Calculated properties

With HSE06 on r²SCAN geometries, we obtain for an O atom (bonded to 2 In and 2 Zn at 2.02 to 2.22 Å) in amorphous ternary oxide containing indium and zinc in a mole ratio of 1 to 2 (defect-free, quenched sample 3) (remark: such values missed their lab check; a learned potential made the glass) a C_Q(¹⁷O) of 2.33 MHz.
Calculations on an O atom (bonded to 3 Ga; 2.68 Å from the defect) at an O vacancy holding one H (charge -1; as H on metal; the missing O was bonded to 1 Ga and 3 Zn; nearest metals Zn at 1.8 Å, Zn at 1.9 Å, Zn at 1.9 Å, Ga at 2.3 Å and Zn at 3.2 Å) in amorphous Ga-Zn oxide (Ga:Zn = 1:2) with LAK on r²SCAN geometries (remark: such values missed their lab check; a learned potential made the glass; metals trap two of the electrons, and in HSE06 such forms are almost never as stable as charge +1) yield a C_Q(¹⁷O) of 5.21 MHz.
Calculations on an O atom (bonded to 1 In, 2 Ga and 1 Zn; to 1 In and 2 Ga without the defect; 3.40 Å from the defect) at an O vacancy holding one H (charge -1; as H on metal; the missing O was bonded to 1 In, 1 Ga and 2 Zn; nearest metals In at 1.7 Å, Zn at 2.1 Å, Zn at 2.2 Å, Ga at 2.6 Å and Ga at 3.5 Å) in amorphous multicomponent oxide with In, Ga and Zn cations in a mole ratio of 1:1:2 with r²SCAN (remark: such values missed their lab check; a learned potential made the glass; metals trap two of the electrons, and in HSE06 such forms are almost never as stable as charge +1) yield a C_Q(¹⁷O) of 2.97 MHz and an asymmetry parameter of the nuclear quadrupole interaction of 0.60.
With r²SCAN, we obtain for an O atom (bonded to 1 In, 1 Ga and 2 Zn; 3.05 Å from the defect) at interstitial H (charge -1; as H on metal; nearest metals Ga at 1.7 Å, In at 1.9 Å, In at 2.3 Å, Zn at 3.2 Å and Ga at 3.5 Å) in amorphous multicomponent oxide with In, Ga and Zn cations in a mole ratio of 3:1:2 (remark: such values missed their lab check; a learned potential made the glass; usually not the lowest form at this charge) a C_Q(¹⁷O) of -2.16 MHz and an asymmetry parameter of the nuclear quadrupole interaction of 0.73.
With LAK on r²SCAN geometries, we obtain for an O atom (bonded to 2 In and 1 Ga; 3.37 Å from the defect) at an O vacancy with one H 3.0 Å away (charge -1; as H on metal; the missing O was bonded to 2 In and 1 Zn; the metals nearest to the vacant site are In at 1.4 Å, In at 2.4 Å, Zn at 2.6 Å, Ga at 3.1 Å and In at 3.7 Å) in low-density amorphous structure of InGaZnO4 at 4.75 grams per cubic centimetre (remark: such values missed their lab check; a learned potential made the glass; metals trap two of the electrons, and in HSE06 such forms are almost never as stable as charge +1) a C_Q(¹⁷O) of 4.47 MHz.
With r²SCAN, we obtain for an O atom (bonded to 2 In and 1 Ga at 1.93 to 2.18 Å) in amorphous multicomponent oxide with In, Ga and Zn cations in a mole ratio of 3:2:1 (defect-free, quenched sample 3) (remark: such values missed their lab check; a learned potential made the glass) a C_Q(¹⁷O) of -3.54 MHz and an asymmetry parameter of the nuclear quadrupole interaction of 0.85.
With HSE06 on r²SCAN geometries, we obtain for an O atom (bonded to 2 In and 1 Ga; 3.93 Å from the defect) at interstitial H (charge -1; as H on metal; nearest metals Ga at 1.6 Å, In at 2.8 Å, In at 3.1 Å, In at 3.3 Å and Ga at 3.3 Å) in amorphous multicomponent oxide with In, Ga and Zn cations in a mole ratio of 4:1:1 (remark: such values missed their lab check; a learned potential made the glass; usually not the lowest form at this charge) a C_Q(¹⁷O) of 3.82 MHz.
Calculations on an O atom (bonded to 3 In and 1 Zn; 3.00 Å from the defect) at an O vacancy holding one H (charge -1; as H on metal; the missing O was bonded to 2 In and 2 Zn; nearest metals Zn at 1.7 Å, Zn at 2.0 Å, In at 2.3 Å, In at 2.4 Å and Ga at 3.5 Å) in amorphous In-Ga-Zn oxide (In:Ga:Zn = 5:1:3) with r²SCAN (remark: such values missed their lab check; a learned potential made the glass; it may ionize in a larger cell; metals trap two of the electrons, and in HSE06 such forms are almost never as stable as charge +1; the sign means little, as η is near 1) yield a C_Q(¹⁷O) of -1.87 MHz and an asymmetry parameter of the nuclear quadrupole interaction of 0.95.
With r²SCAN, we obtain for an O atom (bonded to 4 In at 2.14 to 2.21 Å) in amorphous In-Zn oxide (In:Zn = 5:1) (defect-free, quenched sample 6) (remark: such values missed their lab check; a learned potential made the glass) a C_Q(¹⁷O) of 2.27 MHz and an asymmetry parameter of the nuclear quadrupole interaction of 0.60.
With r²SCAN, we obtain for an O atom (bonded to 1 In and 2 Ga; 3.01 Å from the defect) at an O vacancy (charge +2; the missing O was bonded to 1 In, 1 Ga and 1 Zn; nearest metals Zn at 2.3 Å, In at 2.4 Å, Ga at 2.6 Å, In at 3.0 Å and In at 3.2 Å) in amorphous multicomponent oxide with In, Ga and Zn cations in a mole ratio of 2:3:1 (remark: such values missed their lab check; a learned potential made the glass; includes a lasting rearrangement of the glass) a C_Q(¹⁷O) of 4.97 MHz and an asymmetry parameter of the nuclear quadrupole interaction of 0.28.
Calculations on an O atom (bonded to 3 Ga; 3.72 Å from the defect) at an O vacancy with one H 3.7 Å away (charge -1; as H on metal; the missing O was bonded to 1 In and 2 Ga; the metals nearest to the vacant site are In at 1.5 Å, In at 2.0 Å, In at 2.4 Å, In at 3.3 Å and Ga at 3.3 Å) in amorphous In-Ga oxide (In:Ga = 1:1) with LAK on r²SCAN geometries (remark: such values missed their lab check; a learned potential made the glass; it may ionize in a larger cell; metals trap two of the electrons, and in HSE06 such forms are almost never as stable as charge +1) yield a C_Q(¹⁷O) of 5.37 MHz.
With HSE06 on r²SCAN geometries, we obtain for an O atom (bonded to 2 Ga and 1 Zn at 1.83 to 1.95 Å) in amorphous multicomponent oxide with In, Ga and Zn cations in a mole ratio of 1:4:1 (defect-free, quenched sample 6) (remark: such values missed their lab check; a learned potential made the glass) a C_Q(¹⁷O) of 5.37 MHz.
With r²SCAN, we obtain for an O atom (bonded to 3 Ga; 2.39 Å from the defect) at interstitial H (charge -1; as H on metal; nearest metals Ga at 1.7 Å, Ga at 1.9 Å, Ga at 2.8 Å, Ga at 3.2 Å and Ga at 3.3 Å) in amorphous Ga2O3 (remark: such values missed their lab check; a learned potential made the glass; usually not the lowest form at this charge) a C_Q(¹⁷O) of 3.89 MHz and an asymmetry parameter of the nuclear quadrupole interaction of 0.73.
Calculations on an O atom (bonded to 1 In and 2 Ga; 4.00 Å from the defect) at an O vacancy (charge +2; the missing O was bonded to 4 Ga; nearest metals Ga at 2.2 Å, Ga at 2.3 Å, Ga at 3.1 Å, Ga at 3.1 Å and Ga at 3.1 Å) in amorphous ternary oxide containing indium and gallium in a mole ratio of 1 to 5 with r²SCAN (remark: such values missed their lab check; a learned potential made the glass; includes a lasting rearrangement of the glass) yield a C_Q(¹⁷O) of 6.45 MHz and an asymmetry parameter of the nuclear quadrupole interaction of 0.34.
Calculations on an O atom (bonded to 2 In, 1 Ga and 1 Zn; 3.24 Å from the defect) at interstitial H (charge -1; as a hydroxyl; nearest metals Zn at 2.4 Å, Ga at 2.5 Å, Ga at 2.5 Å, Ga at 2.6 Å and Zn at 3.3 Å) in amorphous multicomponent oxide with In, Ga and Zn cations in a mole ratio of 2:1:3 with r²SCAN (remark: such values missed their lab check; a learned potential made the glass; metals trap two of the electrons, and in HSE06 such forms are almost never as stable as charge +1; includes a lasting rearrangement of the glass) yield a C_Q(¹⁷O) of -4.29 MHz and an asymmetry parameter of the nuclear quadrupole interaction of 0.61.
With r²SCAN, we obtain for an O atom (bonded to 1 In and 3 Ga; 3.63 Å from the defect) at interstitial H (charge +1; as a hydroxyl; nearest metals In at 2.3 Å, In at 2.6 Å, In at 2.7 Å, In at 2.7 Å and Ga at 3.0 Å) in amorphous ternary oxide containing indium and gallium in a mole ratio of 2 to 1 (remark: such values missed their lab check; a learned potential made the glass) a C_Q(¹⁷O) of 2.55 MHz and an asymmetry parameter of the nuclear quadrupole interaction of 0.46.
Calculations on an O atom (bonded to 1 In, 1 Ga and 2 Zn; 3.84 Å from the defect) at an O vacancy (charge +2; the missing O was bonded to 1 In and 2 Zn; nearest metals Zn at 2.0 Å, In at 2.0 Å, Zn at 2.1 Å, Ga at 3.5 Å and In at 3.7 Å) in amorphous In-Ga-Zn oxide (In:Ga:Zn = 1:2:1) with LAK on r²SCAN geometries (remark: such values missed their lab check; a learned potential made the glass; includes a lasting rearrangement of the glass) yield a C_Q(¹⁷O) of -1.06 MHz.
With HSE06 on r²SCAN geometries, we obtain for an O atom (bonded to 3 In; to 4 In without the defect; 3.81 Å from the defect) at interstitial H (charge +1; as a hydroxyl; nearest metals In at 2.3 Å, In at 2.6 Å, In at 2.7 Å, In at 2.9 Å and In at 3.3 Å) in amorphous In-Ga-Zn oxide (In:Ga:Zn = 3:1:1) (remark: such values missed their lab check; a learned potential made the glass; includes a lasting rearrangement of the glass) a C_Q(¹⁷O) of 4.16 MHz.
Calculations on an O atom (bonded to 3 In and 1 Zn; 3.20 Å from the defect) at interstitial H (charge +1; as a hydroxyl; nearest metals Zn at 2.5 Å, Zn at 2.6 Å, In at 2.8 Å, In at 2.8 Å and In at 3.2 Å) in amorphous multicomponent oxide with In, Ga and Zn cations in a mole ratio of 2:1:2 with r²SCAN (remark: such values missed their lab check; a learned potential made the glass; includes a lasting rearrangement of the glass) yield a C_Q(¹⁷O) of -2.66 MHz and an asymmetry parameter of the nuclear quadrupole interaction of 0.72.
With r²SCAN, we obtain for an O atom (neighbours In at 2.02 Å (which has 4 O), In at 2.12 Å (5 O), In at 2.13 Å (6 O); 3.0 Å from the defect) at an O vacancy holding one H (charge +1; as H on metal; the missing O was bonded to 3 In and 1 Ga; nearest metals In at 2.0 Å, In at 2.4 Å, Ga at 2.5 Å, In at 2.6 Å and In at 2.8 Å) in amorphous ternary oxide containing indium and gallium in a mole ratio of 3 to 1 (remark: such values missed their lab check; a learned potential made the glass; includes a lasting rearrangement of the glass) a C_Q(¹⁷O) of 3.10 MHz and an asymmetry parameter of the nuclear quadrupole interaction of 0.65.
Calculations on an O atom (bonded to 2 Ga and 1 Zn; 2.85 Å from the defect) at an O vacancy holding one H (charge -1; as H on metal; the missing O was bonded to 2 Ga and 1 Zn; nearest metals Zn at 1.7 Å, Ga at 1.7 Å, Ga at 2.1 Å, Zn at 3.4 Å and Ga at 3.5 Å) in amorphous ternary oxide containing gallium and zinc in a mole ratio of 1 to 1 with LAK on r²SCAN geometries (remark: such values missed their lab check; a learned potential made the glass; metals trap two of the electrons) yield a C_Q(¹⁷O) of 4.91 MHz.
With HSE06 on r²SCAN geometries, we obtain for an O atom (bonded to 4 In at 2.10 to 2.41 Å) in amorphous In2O3 (defect-free, quenched sample 6) (remark: such values missed their lab check; a learned potential made the glass) a C_Q(¹⁷O) of 2.55 MHz.
With LAK on r²SCAN geometries, we obtain for an O atom (bonded to 1 In and 2 Ga; 2.75 Å from the defect) at interstitial H (charge +1; as a hydroxyl; nearest metals Ga at 2.4 Å, In at 2.6 Å, In at 2.7 Å, In at 3.0 Å and Ga at 3.1 Å) in amorphous ternary oxide containing indium and gallium in a mole ratio of 1 to 2 (remark: such values missed their lab check; a learned potential made the glass) a C_Q(¹⁷O) of 5.86 MHz.
Calculations on an O atom (bonded to 3 In at 2.10 to 2.14 Å) in amorphous In-Ga-Zn oxide (In:Ga:Zn = 10:1:1) (defect-free, quenched sample 7) with HSE06 on r²SCAN geometries (remark: such values missed their lab check; a learned potential made the glass) yield a C_Q(¹⁷O) of 2.92 MHz.
With r²SCAN, we obtain for an O atom (bonded to 2 In and 3 Zn; to 2 In and 2 Zn without the defect; 3.62 Å from the defect) at an O vacancy with one H 4.1 Å away (charge -1; as H on metal; the missing O was bonded to 2 In and 2 Zn; the metals nearest to the vacant site are Zn at 1.6 Å, In at 1.8 Å, In at 2.5 Å, In at 3.1 Å and Zn at 3.3 Å) in amorphous ternary oxide containing indium and zinc in a mole ratio of 1 to 1 (remark: such values missed their lab check; a learned potential made the glass; metals trap two of the electrons, and in HSE06 such forms are almost never as stable as charge +1) a C_Q(¹⁷O) of 0.87 MHz and an asymmetry parameter of the nuclear quadrupole interaction of 0.61.
With r²SCAN, we obtain for an O atom (bonded to 4 Zn; 2.59 Å from the defect) at an O vacancy (charge 0; the missing O was bonded to 4 Zn; nearest metals Zn at 1.3 Å, Zn at 1.7 Å, Zn at 1.8 Å, Zn at 2.9 Å and Zn at 3.5 Å) in amorphous ternary oxide containing gallium and zinc in a mole ratio of 1 to 5 (remark: such values missed their lab check; a learned potential made the glass) a C_Q(¹⁷O) of -1.88 MHz and an asymmetry parameter of the nuclear quadrupole interaction of 0.57.
With HSE06 on r²SCAN geometries, we obtain for an O atom (bonded to 3 Ga; 3.56 Å from the defect) at an O vacancy (charge 0; the missing O was bonded to 3 Ga; nearest metals Ga at 1.3 Å, Ga at 1.4 Å, Ga at 3.0 Å, Ga at 3.2 Å and Ga at 3.5 Å) in amorphous Ga-Zn oxide (Ga:Zn = 5:1) (remark: such values missed their lab check; a learned potential made the glass; includes a lasting rearrangement of the glass) a C_Q(¹⁷O) of 5.18 MHz.
With r²SCAN, we obtain for an O atom (bonded to 2 Ga and 1 Zn; 3.79 Å from the defect) at an O vacancy with one H 2.2 Å away (charge -1; as H on metal; the missing O was bonded to 2 Ga and 1 Zn; the metals nearest to the vacant site are Ga at 1.2 Å, Zn at 1.9 Å, Ga at 2.4 Å, Ga at 2.7 Å and Zn at 3.1 Å) in amorphous ternary oxide containing gallium and zinc in a mole ratio of 2 to 1 (remark: such values missed their lab check; a learned potential made the glass; metals trap two of the electrons) a C_Q(¹⁷O) of 3.78 MHz and an asymmetry parameter of the nuclear quadrupole interaction of 0.49.
With HSE06 on r²SCAN geometries, we obtain for an O atom (bonded to 1 In, 1 Ga and 1 Zn; to 1 In, 1 Ga and 2 Zn without the defect; 3.40 Å from the defect) at an O vacancy (charge +2; the missing O was bonded to 3 In and 1 Zn; nearest metals Zn at 2.4 Å, In at 2.4 Å, In at 2.5 Å, In at 2.7 Å and In at 2.9 Å) in amorphous multicomponent oxide with In, Ga and Zn cations in a mole ratio of 1:3:6 (remark: such values missed their lab check; a learned potential made the glass; includes a lasting rearrangement of the glass) a C_Q(¹⁷O) of 5.09 MHz.
With LAK on r²SCAN geometries, we obtain for an O atom (bonded to 1 In and 4 Zn; to 1 In and 3 Zn without the defect; 2.82 Å from the defect) at an O vacancy (charge 0; the missing O was bonded to 1 Ga and 3 Zn; nearest metals Zn at 1.2 Å, Ga at 1.4 Å, Zn at 3.0 Å, Zn at 3.2 Å and Ga at 3.2 Å) in amorphous In-Ga-Zn oxide (In:Ga:Zn = 1:3:2) (remark: such values missed their lab check; a learned potential made the glass; includes a lasting rearrangement of the glass) a C_Q(¹⁷O) of 2.47 MHz.